First-principles data

According to r2SCAN+rVV10, Ti2AlN(0001) deposited on CaZn2As2(0001) (remark: this method failed a lab check: work of separation) has a work of separation W_sep of 2.58 J m-2.
According to HSE06 with r2SCAN's spin-orbit shift, 1L-HfSe2/1L-GeS has a theoretical band gap of GeS of 2.38 eV and a theoretical band gap of HfSe2 of 1.13 eV.